First-principles data

BaAuSn3 (I4mm), -3% biaxial strain in the (001) plane, other dimensions held / MVS / density of states within about 0.2 eV of the Fermi level: 0.180 states/eV per atom
Y₃Te₂S₂ (C2/m, monoclinic) / N12 / density of states within about 0.2 eV of the Fermi level: 0.371 states/eV per atom